DFT results

## Cd3 Mg1 O4 (Cmmm, #65)
SOGGA results
formation energy: -1.42 eV per atom

## (010)-oriented Ca1 P4 Sr2 surface (Fdd2, #43), 4.3 Å thick film
DFT (LDA) results
remark: doubtful: it includes the strain energy of another functional's geometry
surface energy: 0.70 J/m²

## Cd7SnS2Se6 (P1), neutral Cd vacancy (site 5 of 7), 32-atom cell, from the pure elements
hybrid DFT (HSE06) results
remark: doubtful: it includes the strain energy of another functional's geometry
formation energy: 1.60 eV

## YPt2Si (Pnma)
r2SCAN+SOC results
calculated band gap: 0.00 eV

## (100)-oriented Ag2 Ca1 Zn2 surface (I4/mmm, #139), 4.2 Å thick film
r2SCAN+D3(BJ) results
remark: doubtful: it includes the strain energy of another functional's geometry
surface energy: 1.08 J/m²

## S1 Sb1 (P-3m1, #164), neutral vacant Sb site (VSb) (site 1 of 3), supercell of 36 atoms
rev-vdW-DF2 results
calculated gap between filled and empty levels: 0.000 eV

## Se1 Te1 Zn2 (P3m1, #156), substitutional S impurity at the Te site (STe) (site 3 of 4), substitution level 1/12
BEEF-vdW results
calculated widest gap near the Fermi level: 0.612 eV
calculated gap between filled and empty levels: 0.612 eV
observed: undoped ZnSe0.5Te0.5 (alloy, F-43m): band gap 2.12 eV

## Mg1 Ti1 Zn1 (P4/nmm, #129)
DFT-PBEsol results
formation energy: -0.10 eV per atom

## Al2 Ga2 Rh1 Ru3 Ta4 (Imm2, #44)
SevenNet-l3i5 (machine-learned potential) results
remark: doubtful: the cell and its end members may not have kept one structure
energy of mixing from Ta2Rh2GaAl and Ta2Ru2GaAl in the P-6m2 structure: -17.09 meV/atom

## As3 Co3 Ni1 S5 (R3, #146), substitutional Zn impurity at the Co site (ZnCo), substitution level 1/6
DFT (r2SCAN) results
substitution energy: 0.47 eV

## Pb4 S1 Se1 Te2 (C2/m, #12)
hybrid DFT (HSE06) results
energy of mixing from Pb4SSe3 and Pb4STe3 in the R-3m structure: 4.048 meV/atom

## (11-20)-oriented O1 Si1 Y1 surface (R-3m, #166), 3.8 Å thick film
DFT-PBEsol results
calculated band gap: 0.29 eV

## Fe3GeTe2 (FGT) (P63/mmc, #194), neutral vacant Fe site (VFe) (10-fold site), supercell of 36 atoms
HSE06+D3(BJ) results
net spin moment of the cell: 44.98 μB
largest spin moment on one atom: 3.146 μB

## Mg6ZnAl (C2/m), Sn substituting for Zn, 1 in 4
DFT (r2SCAN) results
remark: doubtful
substitution energy: 0.05 eV

## Fe1 Ni5 Pt2 (Cmmm, #65), neutral vacant Ni site (VNi) (site 2 of 3), 32-atom supercell, elemental reference states
PET-OMat-S (machine-learned potential) results
formation energy: 1.47 eV

## MgZr3O (Pm-3m)
LAK results
calculated gap between filled and empty levels: 0.000 eV

## U1 V2 (Fd-3m, #227), substitutional La impurity at the U site (La_U), substitution level 1/8
r2SCAN-L results
density of states within about 0.4 eV of the Fermi level: 1.783 states/eV per atom

## MnCo4Ge6 (I-42m)
DFT-PBEsol results
transverse speed of sound in a polycrystal: 3.118 km/s
elastic Debye temperature: 427.7 K

## Be2 La2 O5 (C2/c, #15), neutral H interstitial defect (H_i), supercell of 36 atoms
r2SCAN+D3(BJ)-ATM results
net spin moment of the cell: 1 μB
largest spin moment on one atom: 0.162 μB

## Ca2CoC2N2 (C2/c)
hybrid DFT (HSE06) results
density of states within about 0.4 eV of the Fermi level: 0.183 states/eV per atom

## MnTe2 (P-3m1), sheet, 1 layer
hybrid DFT (HSE06) results
density of states within about 0.2 eV of the Fermi level: 0.341 states/eV per atom
spin polarisation near the Fermi level: 73.12 %
largest spin moment on one atom: 3.975 μB

## CV2 (P-3m1), Au substituting for V, 1 in 18
rev-vdW-DF2 results
density of states within about 0.4 eV of the Fermi level: 0.595 states/eV per atom

## As2 B1 Ga2 Sb1 (Cm, #8), substitutional C impurity at the B site (CB), substitution level 1/5
DFT-PBEsol results
substitution energy: 2.62 eV

## (100)-oriented Mg2 Mn1 Se3 surface (Imm2, #44), 6.3 Å thick film
DFT (r2SCAN) results
remark: not the ground state
electron affinity: 3.71 eV